DFT results

rev-vdW-DF2 on r2SCAN+rVV10 geometries predicts that one H2 molecule in vitreous Ga2O3 (remark: not checked against measurements; a learned potential made the glass; for the intact gas, which may also react with the glass; in some cells a lower site may be missing) has a diffusion energy barrier ΔE_diff (top of the easiest pathway through the glass, with the lowest-energy site as zero), median value for 5 cells of 1.70 eV.
r2SCAN+rVV10 gives one H2O molecule in vitreous HfAl2O5 (remark: not checked against measurements; a learned potential made the glass; for the intact gas, which may also react with the glass; may be too low, as a cell with no path isn't counted; in some cells counted from a lower form of the glass, or the gas reacts beyond the saddle) a diffusion energy barrier ΔE_diff (top of the easiest pathway through the glass, with the lowest-energy site as zero), median value for 2 cells of 2.56 eV and a ZPVE-corrected diffusion energy barrier (top of the easiest percolation path through the glass, lowest-energy site taken as zero, median over 2 cells) of 2.58 eV.
PBE0-D3(BJ) on r2SCAN+rVV10 geometries gives one Ar atom in amorphous Al2O3 (at one cell's bottleneck, in a ring of 6 Al and 6 O atoms, centred 1.42 Å from the nearest atom of the undisturbed glass, closest contact Ar to Al 2.45 Å) (remark: not checked against measurements; a learned potential made the glass; bonds of the glass change; counted from a lower form of the glass) a diffusion barrier (highest point on the lowest-barrier path through the glass, relative to the lowest-energy site) of 3.04 eV.
r2SCAN on r2SCAN+rVV10 geometries gives one Ne atom in vitreous AlN (remark: not checked against measurements; a learned potential made the glass; in some cells counted from a lower form of the glass) a diffusion energy barrier ΔE_diff (top of the easiest pathway through the glass, with the lowest-energy site as zero), median value for 5 cells of 2.78 eV.
PBE0-D3(BJ) on r2SCAN+rVV10 geometries predicts that one triplet O2 molecule in SiO2 (amorphous, ordinary density, from bond switching) (at one cell's bottleneck, in a ring of 7 Si and 7 O atoms, centred 2.46 Å from the nearest atom of the undisturbed glass, closest contact O to O 2.52 Å) (remark: the same calculation in r2SCAN+rVV10 missed its lab check on average over such films; the glass is a bond-switching model; the search can miss sites where the gas takes an electron or reacts; a structure isn't fully relaxed) has a diffusion barrier (highest point on the lowest-barrier path through the glass, relative to the lowest-energy site) of 0.82 eV.
r2SCAN+rVV10 gives one N2 molecule in amorphous SiBCN containing 8 atomic percent hydrogen (modeled as Si28B24N54C8H10) (at one cell's bottleneck, in a ring of 8 Si, 3 B and 11 N atoms, centred 1.91 Å from the nearest atom of the undisturbed glass, closest contact N to H 2.21 Å) (remark: not checked against measurements; the glass is a bond-switching model; for the intact gas, which may also react with the glass; counted from a lower form of the glass) a diffusion barrier (highest point on the lowest-barrier path through the glass, relative to the lowest-energy site) of 1.51 eV.
r2SCAN on r2SCAN+rVV10 geometries gives one NO molecule in vitreous Si4O5N2 (at one cell's bottleneck, in a ring of 8 Si, 3 N and 5 O atoms, centred 1.97 Å from the nearest atom of the undisturbed glass, closest contact O to O 2.41 Å) (remark: not checked against measurements; a learned potential made the glass; the search can miss sites where the gas takes an electron or reacts; a structure isn't fully relaxed) a diffusion barrier (highest point on the lowest-barrier path through the glass, relative to the lowest-energy site) of 0.96 eV.
PBE0-D3(BJ) on r2SCAN+rVV10 geometries predicts that one NO molecule in amorphous Si44N62H26 (a model of SiN:H at 20 at.% H concentration) (remark: not checked against measurements; the glass is a bond-switching model; the search can miss sites where the gas takes an electron or reacts; for the intact gas, which may also react with the glass; in some cells the gas is partly an ion, which semilocal DFT favours, or the gas reacts beyond the saddle, or some of the gas's spin passes to the glass, or a lower site may be missing) has a diffusion energy barrier ΔE_diff (top of the easiest pathway through the glass, with the lowest-energy site as zero), median value for 5 cells of 1.69 eV.